Compound, Case, Theory, Remark, Alloy formation energy referenced to the corresponding BaSnPCl and BaZrPCl sheets [meV per atom]
Ba4 Cl4 P4 Sn3 Zr1, two-dimensional crystal, GGA-PBEsol, doubtful: the cell and its end members may not have kept one structure, 15.28